crystal & system & method & remark & result \\
\hline
thermal ALD of Ru on Ru(0001) from Ru(EtCp)(dmpd), then HCHO & doses: 10 Pa for 2 s then 100 Pa for 10 s, with 5 s purges, dmpd: 2,4-dimethylpentadienyl & a mean-field microkinetic model on RPBE//rev-vdW-DF2 (worse than guessing on published processes) & this model missed its lab check; the model has no sink for the precursor's carbon, so any that stays limits growth; no growth of Ru, with solid C favoured; that may be false, as this functional puts deposition too far uphill & net Ru growth per cycle (100 °C) 0.00 atoms/nm²; net Ru growth per cycle (300 °C) 0.00 atoms/nm²; net Ru growth per cycle (400 °C) 0.00 atoms/nm² \\
thermal ALD of RuSi on Ru/Si-terminated CsCl-type RuSi(110) from Ru3(CO)12, then SiCl4, then H2 & doses: 10 Pa for 2 s then 100 Pa for 10 s then 100 Pa for 10 s, with 5 s purges & a mean-field microkinetic model on r²SCAN+rVV10//rev-vdW-DF2 (worse than guessing on published processes) & this model missed its lab check; growth from the precursor alone may be false; the model has no sink for the precursor's carbon, so any that stays limits growth; no growth of RuSi, with solid SiO2 favoured; that may be false, as this functional puts deposition too far uphill; not yet steady & net Ru growth per cycle (100 °C) 0.14 atoms/nm²; net Si growth per cycle (100 °C) 0.032 atoms/nm² \\